Computed values

At the r2SCAN meta-GGA level, a Sn atom occupying a Mg lattice site in tetragonal CaMg4Pd2 (P42/mnm) (1 of 16 replaced) shows a density of states within about 0.4 eV of the Fermi energy of 0.383 states/eV per atom.

According to DFT (PBEsol), Pb substituting for Pd (11-fold site) in hexagonal Pd2Ge (P-62m) (16.7% Pb) has a density of states within about 0.4 eV of the Fermi energy of 0.360 states/eV per atom.

At the r²SCAN+rVV10 level, a neutral Ir vacancy in Sc2IrNi3 (R-3m) (24-atom cell) shows a density of states within about 0.4 eV of the Fermi energy of 0.839 states/eV per atom.

According to DFT (PBEsol), Cu substituting for Co in CsCoCl3 (P63/mmc) (16.7% Cu) has a density of states within about 0.4 eV of the Fermi energy of 0.641 states/eV per atom, a spin polarization near E_F of -76.39 %, a net spin magnetisation per cell of 16 Bohr magnetons and a maximum atom-resolved spin moment of 2.474 Bohr magnetons.

At the DFT (PBEsol) level, a Hg atom occupying an In lattice site (4-fold site) in orthorhombic MgLa2Zn4In3 (C222) (1 of 9 replaced) shows a density of states within about 0.4 eV of the Fermi energy of 0.433 states/eV per atom.

According to r2SCAN meta-GGA, L12 VPd3 has a density of states within about 0.4 eV of the Fermi energy of 0.902 states/eV per atom, a spin polarization near E_F of 54.11 % and a maximum atom-resolved spin moment of 1.773 Bohr magnetons.

According to r2SCAN meta-GGA, a Ba atom occupying a La lattice site in tetragonal SrLaRu2Ge2 (P4mm) (1 of 4 replaced) has a density of states within about 0.4 eV of the Fermi energy of 0.552 states/eV per atom.

At the r2SCAN meta-GGA level, a Sn atom occupying a Nb lattice site in L12 NbRh3 (25% Sn doping) shows a density of states within about 0.4 eV of the Fermi energy of 0.658 states/eV per atom.

According to r2SCAN meta-GGA, orthorhombic ordered CaGa0.5Al0.5 (Cmcm) has a density of states within about 0.4 eV of the Fermi energy of 0.557 states/eV per atom.

According to TASK, trigonal TiPdGe (P31m) has a density of states within about 0.4 eV of the Fermi energy of 0.515 states/eV per atom.

At the r2SCAN meta-GGA level, tetragonal EuC2 (europium dicarbide) (I4/mmm) shows a density of states within about 0.4 eV of the Fermi energy of 1.890 states/eV per atom, a spin polarization near E_F of 94.43 % and a maximum atom-resolved spin moment of 6.639 Bohr magnetons.

At the r2SCAN meta-GGA level, an Y atom occupying a Sc lattice site (6-fold site) in hexagonal Sc4ZnN3 (P63/mmc) (4.17% Y doping) shows a density of states within about 0.4 eV of the Fermi energy of 0.369 states/eV per atom.

According to r²SCAN+rVV10, an Ag atom occupying a Ti lattice site (site 2 of 3) in monoclinic MgTi5Ni6 (C2/m) (1 of 10 replaced) has a density of states within about 0.4 eV of the Fermi energy of 0.823 states/eV per atom.

At the r2SCAN meta-GGA level, HfZr2Pd (P4/mmm) shows a density of states within about 0.4 eV of the Fermi energy of 0.904 states/eV per atom.

At the r2SCAN meta-GGA level, a neutral Rh monovacancy in hexagonal TaIrRh (P63/mmc) (36-site supercell) shows a density of states within about 0.4 eV of the Fermi energy of 0.558 states/eV per atom.

At the r2SCAN meta-GGA level, monoclinic Cu3SbTe2Se2 (C2) shows a density of states within about 0.4 eV of the Fermi energy of 0.361 states/eV per atom.

At the DFT (PBEsol) level, Ir substituting for Sn in Cu3Sn (P63/mmc) (1 in 6) shows a density of states within about 0.4 eV of the Fermi energy of 0.349 states/eV per atom.

According to HSE06 hybrid DFT, a Si atom occupying a Ga lattice site in tetragonal MgIr4Zn2Ga (P4/mmm) (1 of 4 replaced) has a density of states within about 0.4 eV of the Fermi energy of 0.258 states/eV per atom.

According to HSE06 hybrid DFT, orthorhombic In7Sn5 (Pmm2) has a density of states within about 0.4 eV of the Fermi energy of 0.408 states/eV per atom.

At the DFT (PBEsol) level, Mg7CuO8 (P4/mmm) shows a density of states within about 0.4 eV of the Fermi energy of 0.138 states/eV per atom.

According to OFR2, a Zn atom occupying a Nb lattice site in L12 NbIr3 (1 of 8 replaced) has a density of states within about 0.4 eV of the Fermi energy of 0.529 states/eV per atom.

According to HSE06 hybrid DFT, a Ge atom occupying a P lattice site in monoclinic Sc6P2As3Sb (C2/m) (1 of 6 replaced) has a density of states within about 0.4 eV of the Fermi energy of 0.131 states/eV per atom.

According to DFT (PBEsol), monoclinic PdAu2Sn4 (C2/m) has a density of states within about 0.4 eV of the Fermi energy of 0.404 states/eV per atom.

At the r²SCAN+rVV10 level, a Zn atom occupying a Cu lattice site (site 1 of 3) in tetragonal Ag5Cu3 (P4mm) (1 of 12 replaced) shows a density of states within about 0.4 eV of the Fermi energy of 0.279 states/eV per atom.

According to SCAN+rVV10, a neutral Al monovacancy (site 1 of 2) in orthorhombic PdAl3 (Pnma) (32-site supercell) has a density of states within about 0.4 eV of the Fermi energy of 0.290 states/eV per atom.

At the optB88-vdW level, a Ga atom occupying a Ti lattice site in orthorhombic ZrTi2N4 (Cmcm) (1 of 12 replaced) shows a density of states within about 0.4 eV of the Fermi energy of 0.140 states/eV per atom.

According to HSE06 hybrid DFT, a neutral Se monovacancy (site 2 of 2) in monoclinic Bi3AsSe2 (C2/c) (36-site supercell) (remark: doubtful: the cells may differ in a second way, such as a distortion that only some of them made, so their differences needn't come from the stated change) has a density of states within about 0.4 eV of the Fermi energy of 0.226 states/eV per atom.

At the r²SCAN+rVV10 level, La3Co2Sn7 (P2/m) shows a density of states within about 0.4 eV of the Fermi energy of 0.606 states/eV per atom.

At the r²SCAN+SOC level, an Os atom occupying a Fe lattice site in CsCl-type iron monosilicide (6.25% Os doping) shows a density of states within about 0.4 eV of the Fermi energy of 0.386 states/eV per atom.

According to HSE06 hybrid DFT, a neutral P antisite on the Cu site (next to 10 Cu and 2 P) in tetragonal Cu8P (I4/mmm) (27-site supercell) has a density of states within about 0.4 eV of the Fermi energy of 0.243 states/eV per atom.

According to HSE06 hybrid DFT, a Lu atom occupying an Y lattice site (next to 1 Pt, 2 S and 3 Se) in monoclinic Y4PtSe2S (P2/m) (1 of 16 replaced) has a density of states within about 0.4 eV of the Fermi energy of 0.446 states/eV per atom.

At the HSE06 hybrid DFT level, a neutral Au antisite on the Pd site (4-fold site) in tetragonal Ba2Pd3AuSn4 (P-4m2) (30-site supercell) shows a density of states within about 0.4 eV of the Fermi energy of 0.424 states/eV per atom.